## La3Pd2CuIn3 (space group P-62m)
PET-OMAD-S (machine-learned potential) results
remark: without LO-TO splitting
highest-frequency Γ mode without LO–TO splitting: 161 cm⁻¹

## Sn2Ge3SeTe4 (space group Imm2)
PBEsol results
remark: without LO-TO splitting
highest-frequency Γ mode without LO–TO splitting: 160 cm⁻¹

## HfSn3S5Se3 (space group Pm)
rVV10 results
remark: without LO-TO splitting
highest-frequency Γ mode without LO–TO splitting: 308 cm⁻¹

## InGaAl3Sb5 (space group Imm2)
PBEsol results
remark: without LO-TO splitting
highest-frequency Γ mode without LO–TO splitting: 327 cm⁻¹

## In2PdSr2 (space group C2/m, #12)
PET-MAD-S 1.6 (machine-learned potential) results
remark: without LO-TO splitting
highest-frequency Γ mode without LO–TO splitting: 145 cm⁻¹

## Au4MnY (space group P4/mmm, #123)
MACE-MPA-0 (machine-learned potential) results
remark: without LO-TO splitting
highest-frequency Γ mode without LO–TO splitting: 175 cm⁻¹

## ScCoTiSi2 (space group C2/m)
MACE-MPA-0 (machine-learned potential) results
remark: without LO-TO splitting
highest-frequency Γ mode without LO–TO splitting: 438 cm⁻¹

## PdBaGe2 (space group R-3m, #166)
PBEsol results
remark: without LO-TO splitting
highest-frequency Γ mode without LO–TO splitting: 187 cm⁻¹

## Sn3InAu6 (space group Cmc21, #36)
PBEsol results
remark: without LO-TO splitting
highest-frequency Γ mode without LO–TO splitting: 155 cm⁻¹

## GaInSe3 (space group Cc, #9)
PET-OMAD-S (machine-learned potential) results
remark: without LO-TO splitting
highest-frequency Γ mode without LO–TO splitting: 265 cm⁻¹

## ordered In0.6Al0.4P0.2As0.8 (space group Imm2, #44)
SevenNet-0 (machine-learned potential) results
remark: without LO-TO splitting
highest-frequency Γ mode without LO–TO splitting: 351 cm⁻¹

## Sn4AuIr (space group P4/mmm, #123)
PET-OMat-S (machine-learned potential) results
remark: without LO-TO splitting
highest-frequency Γ mode without LO–TO splitting: 152 cm⁻¹

## CrTl2NaCl6 (space group P-3m1, #164)
PBEsol results
remark: without LO-TO splitting
highest-frequency Γ mode without LO–TO splitting: 334 cm⁻¹

## Ti2WHfO8 (space group Cmmm, #65)
PBEsol results
remark: without LO-TO splitting
highest-frequency Γ mode without LO–TO splitting: 715 cm⁻¹

## Cu2BaSb2Se6 (space group P-1, #2)
PET-OMat-S (machine-learned potential) results
remark: without LO-TO splitting
highest-frequency Γ mode without LO–TO splitting: 214 cm⁻¹

## Ca3Sr4 (space group I4/mmm, #139)
PBEsol results
remark: without LO-TO splitting
highest-frequency Γ mode without LO–TO splitting: 154 cm⁻¹